HSE06 predicts that In3GaAl3N7 (space group R3m) has a theoretical E_g of 1.67 eV.
PBEsol gives Pt₂NbLi (space group P4/mmm, tetragonal) (ε_biax = -1% in the (001) plane) a theoretical E_g of 0.00 eV.
HSE06 predicts that Ga₃Zr (space group I4/mmm, tetragonal) has a theoretical E_g of 0.00 eV.
HSEsol gives MoMn2Al5 (space group I4/mmm) a theoretical E_g of 0.00 eV.